DFT results

According to RPBE, the (20-1) surface of Y3RhGa3 (space group C2/m) has a nitrogen adsorption energy calculated with the RPBE functional of -1.17 eV.
According to RPBE, the (201) facet of La$_2$Rh$_2$Au (space group P4/mbm, no. 127) has a nitrogen adsorption energy calculated with the RPBE functional of 0.14 eV.
At the RPBE level, the (110) facet of Ca$_2$Ag$_7$ (space group Cmcm, no. 63) (remark: relaxed again to a volume 8% larger than its try's) shows a nitrogen adsorption energy calculated with the RPBE functional of 0.88 eV.
According to RPBE, the (10-10) surface of NiAs-type NbS (space group P63/mmc) has a nitrogen adsorption energy calculated with the RPBE functional of -0.27 eV.
At the RPBE level, the (10-10) facet of Ba$_3$N (space group P6$_3$/mcm, no. 193) shows a nitrogen adsorption energy calculated with the RPBE functional of -0.44 eV.
According to RPBE, the (010) surface of CaCu6Ga6 (space group Immm) (remark: relaxed again to a volume 8% larger than its try's) has a nitrogen adsorption energy calculated with the RPBE functional of 0.37 eV.
According to RPBE, the (010) facet of Ca$_7$Ge$_3$O$_2$ (space group Cmmm, no. 65) has a nitrogen adsorption energy calculated with the RPBE functional of 0.01 eV.
According to RPBE, the (110) facet of B2 MgAg (space group Pm-3m, no. 221) has a nitrogen adsorption energy calculated with the RPBE functional of 0.88 eV.
At the RPBE level, Nb5Ni4P4 (space group I4/m) (remark: −1.56 eV and −1.41 eV on other faces) shows a nitrogen adsorption energy calculated with the RPBE functional of -1.65 eV.
According to RPBE, the (001) facet of Cr$_3$MnAl$_2$ (space group P4mm, no. 99) has a nitrogen adsorption energy calculated with the RPBE functional of -1.60 eV.
At the RPBE level, the (113) surface of Zr2IrGa8 (space group P4/mmm) shows a nitrogen adsorption energy calculated with the RPBE functional of 0.01 eV.
According to RPBE, the (101) surface of MgFeIr (space group Imma) (slab: large) has a nitrogen adsorption energy calculated with the RPBE functional of 0.10 eV, an oxygen adsorption energy calculated with the RPBE functional of -0.78 eV and a RPBE adsorption energy of N relative to that of O of 0.88 eV.
According to RPBE, the (111) surface of MnAuSn (space group F-43m) has a nitrogen adsorption energy calculated with the RPBE functional of 1.20 eV.
According to RPBE, the (30-31) facet of LaGaBi$_2$ (space group P6/mmm, no. 191) has a nitrogen adsorption energy calculated with the RPBE functional of -0.01 eV.
At the RPBE level, the (031) surface of Sc3Se (space group Pnma) shows a nitrogen adsorption energy calculated with the RPBE functional of -3.23 eV.
According to RPBE, the (113) facet of Fe$_5$Ni$_7$ (space group P4/mmm, no. 123) (slab: large) has a nitrogen adsorption energy calculated with the RPBE functional of -0.19 eV, an oxygen adsorption energy calculated with the RPBE functional of -0.32 eV and a RPBE adsorption energy of N relative to that of O of 0.126 eV.
At the RPBE level, the (110) facet of EuPb (space group P4/mmm, no. 123) shows a nitrogen adsorption energy calculated with the RPBE functional of 0.33 eV.
According to RPBE, the (010) facet of CrB-type YGe (space group Cmcm, no. 63) has a nitrogen adsorption energy calculated with the RPBE functional of -0.28 eV.
According to RPBE, the (010) facet of Fe$_6$GaAl$_5$ (space group Cmmm, no. 65) has a nitrogen adsorption energy calculated with the RPBE functional of -0.67 eV.
At the RPBE level, the (001) surface of Nb3Te (space group P4/nmm) (slab: large) shows a nitrogen adsorption energy calculated with the RPBE functional of 2.72 eV.
At the RPBE level, the (112) facet of Re$_3$Fe (space group I4/mmm, no. 139) shows a nitrogen adsorption energy calculated with the RPBE functional of -1.15 eV.
At the RPBE level, the orthorhombic Cu3Ga2Pr(110) surface (space group Cmmm) shows a nitrogen adsorption energy calculated with the RPBE functional of -0.49 eV.
According to RPBE, the (110) facet of ε-Fe$_5$Al$_8$ has a nitrogen adsorption energy calculated with the RPBE functional of -0.96 eV.
According to RPBE, the (001) facet of Ti$_6$CN$_2$ (space group C2/m, no. 12) has a nitrogen adsorption energy calculated with the RPBE functional of -2.33 eV.